First-principles data

According to vdW-DF-cx, the (11-20) ordered Cd0.25Hg0.25Zn0.5S surface (space group #156) (t_film = 8.0 Å) has an electron affinity of 3.96 eV. According to r²SCAN+D3(BJ), ordered Zn0.25Hg0.75S (space group #215) (remark: doubtful: it includes the strain energy of another functional's geometry) has an energy of mixing from HgS and ZnS in the F-43m structure of 11.06 meV/atom. According to PET-OMat-S (machine-learned potential), AuIPTe (space group #26) has an energy of formation of -0.02 eV/atom. At the DFT-r2SCAN level, the (100) surface of GaSb (space group I-4m2) (8.2 Å film) shows a density of states within about 0.2 eV of the Fermi level of 0.387 states/eV per atom. At the PW91 level, the (110) Heusler Co2FeIn surface (space group #225) (t_film = 6.2 Å) shows a density of states within about 0.2 eV of the Fermi level of 0.954 states/eV per atom, a spin polarisation near the Fermi level of -57.96 % and a largest spin moment on one atom of 2.860 μB. At the DFT-PBE level, Ba4SnPb3S8 (space group P1) shows an energy of formation of -1.33 eV/atom. According to DFT-PBE, Cl substituting for C (site 2 of 2) in Nb6AlSiC4 (space group P-6m2) (1 in 16) (remark: doubtful: it includes the strain energy of another functional's geometry) has a substitution energy of 2.95 eV. According to DFT (LDA), the (110) surface of Mn-Fe-Co-Ni compound MnFeCoNi (space group #25) (t_film = 4.0 Å) has a work function of 4.29 eV. At the SevenNet-l3i5 (machine-learned potential) level, the (100) surface of NaMgF3 (space group Pnma) (5.5 Å film) shows a surface energy of 0.55 J/m2. According to DFT-PBEsol, ordered AlP0.4As0.4Sb0.2 (space group #44) has a calculated smallest direct gap of 0.948 eV. According to DFT-r2SCAN, the (11-20) ordered In0.5Ga0.5As surface (space group #156) (t_film = 6.2 Å) has an ionization energy of 5.46 eV. At the DFT-PBE level, the (0001) surface of 4H-Ge (space group P63/mmc) (13.3 Å film, hydrogen-capped) shows an electron affinity of 4.28 eV. At the r²SCAN+rVV10 level, Ni substituting for Si in LuRu2Si2 (space group I4/mmm) (1 in 10) shows a substitution energy of 2.65 eV. According to PET-OMat-S (machine-learned potential), rock-salt ZrC (space group Fm-3m) has an energy of formation of -0.92 eV/atom. Experiment gives it a formation enthalpy of -202 kJ/mol (cubic, 298 K). At the WC level, the (010) surface of InGaAlAs3 (space group Imm2) (10.3 Å film) shows a calculated band gap of 0.78 eV. According to revPBE, BaFe2PAs (space group I4mm) (remark: doubtful: it includes the strain energy of another functional's geometry) has an energy of formation of -0.62 eV/atom. According to PET-OMat-S (machine-learned potential), Al6AsPSb4 (space group #6) has a longitudinal speed of sound in a polycrystal of 5.022 km/s, a transverse speed of sound in a polycrystal of 2.845 km/s and an elastic Debye temperature of 312.7 K. At the DFT-PBEsol level, the (100) surface of TiVO4 (space group Cmmm) (6.4 Å film) shows a mean distance to the nearest neighbour of 1.820 Å, a distance between the film's outermost nuclei of 6.054 Å and a shortest distance between two atoms of 1.728 Å. According to HSE06+D3(BJ)-ATM, Li4OS (space group #123) has a calculated band gap of 3.84 eV. According to DFT-PBEsol, Zr substituting for Nb in NbPO5 (space group P4/nmm) (1 in 4) has a lattice constant a of 6.500 Å, a lattice constant c of 4.064 Å, a mean distance from the doped site to its 5 nearest neighbours of 2.036 Å and a change in volume per atom of 1.837 %. At the HSE03 level, the (10-10) ordered NaCl0.5Br0.5 surface (space group #166) (t_film = 10.8 Å) shows an ionization energy of 6.08 eV. According to TPSS, cadmium mercury telluride (CdHg5Te6) (space group #1) has a calculated widest gap near the Fermi level of 0.667 eV and a calculated gap between filled and empty levels of 0.667 eV. At the DFT-PBEsol level, the (100) surface of indium gallium aluminum phosphide (In3Ga2AlP6) (space group #5) (t_film = 6.0 Å) shows an electron affinity of 4.79 eV. According to MACE-MPA-0 (machine-learned potential), P substituting for C (next to 6 Nb) in ZrNb3C4 (space group R-3m) (1 in 16) has a substitution energy of 0.53 eV. According to PET-OMat-S+D3(BJ) (machine-learned potential), ordered Al0.625Ga0.375Te0.25Se0.375S0.375 (space group #156) has a volume of 24.6 Å³/atom. At the DFT-PBE level, the (110) Heusler LiNi2Sn surface (t_film = 8.5 Å) shows a calculated band gap of 0.00 eV. According to DFT (LDA), MgO (space group Fm-3m) has a calculated band gap of 4.42 eV. When MgO (Fm-3m) is measured, the band gap is 7.8 eV (magnesia). At the WC level, PdSn4 (space group Ccce) shows a density of states within about 0.4 eV of the Fermi level of 0.396 states/eV per atom. According to DFT-PBEsol, a neutral vacant As site (Va_As) in ordered In0.5Al0.5As0.5Sb0.5 (space group #160) (28 atoms per supercell) has a density of states within about 0.4 eV of the Fermi level of 0.393 states/eV per atom. According to DFT-r2SCAN, the Pd-Ni compound PdNi2 (space group #164) has a density of states within about 0.2 eV of the Fermi level of 1.223 states/eV per atom, a mean Fermi velocity of 3.079 10⁵ m/s, a spin polarisation near the Fermi level of -74.33 % and a largest spin moment on one atom of 0.858 μB. According to vdW-DF, the (11-20) CHfNZr surface (space group #160) (t_film = 4.9 Å) (remark: doubtful: it includes the strain energy of another functional's geometry) has a surface energy of 3.23 J/m2. According to DFT-r2SCAN, ordered InGa0.5Al0.5Se3 (space group #146) has a volume of 23.4 Å³/atom.